An O atom (bonded to 2 In and 1 Ga at 1.87 to 2.10 Å) in non-crystalline In–Ga–Zn oxide with [In]:[Ga]:[Zn] = 1:2:1 (sample 5, generated by quenching, no defect introduced) was studied in HSE06 on r2SCAN geometries (remark: such values missed their lab check; a learned potential made the glass), where its ¹⁷O quadrupolar coupling constant C_Q equals 5.86 MHz. the metathesis reaction Ti(CH3)2Cl2 + Al(CH3)3 → Ti(CH3)3Cl + Al(CH3)2Cl in the gas phase was studied in r2SCAN-D4//ωB97X-D3(BJ) (remark: not checked against measurements), where its enthalpy change of the reaction at 298 K equals 21.9 kJ mol⁻¹. Within PBEsol on HSE06 geometries, C on O's site next to Ti on Ga's site in beta-Ga2O3 in C2/m (charge 0, spin 1/2, on the Ga site with 6 O at a mean 2.00 Å and the O site with 3 Ga at a mean 1.87 Å, about Cs symmetry) (remark: this charge is never the stable one) is found to have a summed spin population Σρ(C) of 0.62 electrons, a summed spin population Σρ(Ga) of 0.02 electrons, a summed spin population Σρ(O) of 0.22 electrons and a summed spin population Σρ(Ti) of 0.14 electrons. (100) cleavage through a layer of substitutional Zr on Ti sites in TiN in Fm-3m, #225 (Zr at 2.79 atoms per nm² = 1 per 4 primitive cells of the plane, no net charge, fracture between atomic planes spaced 2.12 Å, Ti+N-terminated on both sides) was studied in RPBE on rescaled r2SCAN geometries (remark: not checked against measurements), where its change in unrelaxed cleavage energy per Zr atom with respect to the pristine crystal equals -0.45 eV, its peak cohesive stress in unrelaxed cleavage, approximated by the stress at r2SCAN's peak-stress opening equals 24.9 GPa and its relative change in maximum cleavage stress with respect to the pristine crystal, estimated at the separation where the r²SCAN traction peaks equals -7.7 %.